{"compound": "tetragonal Li2CdNpF8", "space_group": "#82", "method": "r²SCAN+U", "net spin moment [Bohr magnetons per atom]": 0.25}